GaGeMoO$_{6}$ in P4$_{2}$nm, no. 102; r2SCAN+U; gap slope with pressure: 4.1 meV/GPa; calculated gap slope with log volume: -1.01 eV; calculated least direct gap slope with log volume: -0.93 eV; log moment slope with log volume: 0.57; hydrostatic bulk modulus: 244 GPa
KLiO (potassium lithium oxide) in Cmce, no. 64; r2SCAN; gap slope with pressure: 192 meV/GPa; calculated gap slope with log volume: -6.55 eV; calculated least direct gap slope with log volume: -6.55 eV; hydrostatic bulk modulus: 34.2 GPa
manganese hexacyanoosmate(II) in P$\bar{3}$1m, no. 162; r2SCAN; gap slope with pressure: -51.8 meV/GPa; calculated gap slope with log volume: 3.43 eV; calculated least direct gap slope with log volume: 3.74 eV; log moment slope with log volume: 0.14; hydrostatic bulk modulus: 66.2 GPa
Ba$_{2}$ZrSnO$_{6}$ (barium zirconium tin oxide) in Fm$\bar{3}$m, no. 225; r2SCAN; gap slope with pressure: 75.8 meV/GPa; calculated gap slope with log volume: -12.3 eV; calculated least direct gap slope with log volume: -12.3 eV; hydrostatic bulk modulus: 162 GPa